Calculations on an In atom (bonded to 6 O at 2.06 to 2.43 Å) (the lower in coupling of 2 such) in In-Ga-Zn oxide (amorphous, 4:1:1 metal atomic ratio) (quenched structure 3, no defects) with r2SCAN with semicore states (remark: such values missed their lab check, which had only other elements; a learned potential made the glass) yield a quadrupole coupling C_Q of ¹¹⁵In of -252 MHz.

Calculations on an In atom (bonded to 5 O at 2.03 to 2.26 Å) in In-Ga-Zn oxide (amorphous, 1:4:1 metal atomic ratio) (quenched structure 1, no defects) with LAK on r2SCAN geometries (remark: such values missed their lab check, which had only other elements; a learned potential made the glass; the sign means little, as η is near 1) yield a quadrupole coupling C_Q of ¹¹⁵In of -238 MHz.

With r²SCAN, we obtain for an In atom (bonded to 5 O at 2.07 to 2.21 Å) in a-InGaZnO₄ at a low density of 5.24 g/cm³ (quenched structure 1, no defects) (remark: such values missed their lab check, which had only other elements; a learned potential made the glass) a quadrupole coupling C_Q of ¹¹⁵In of 278 MHz and a field-gradient asymmetry η of 0.82.

Calculations on an In atom (bonded to 6 O at 2.05 to 2.45 Å) in amorphous In-Ga-Zn oxide (In:Ga:Zn = 2:1:1) (defect-free, quenched sample 6) with r2SCAN with semicore states (remark: such values missed their lab check, which had only other elements; a learned potential made the glass) yield a quadrupole coupling C_Q of ¹¹⁵In of -263 MHz.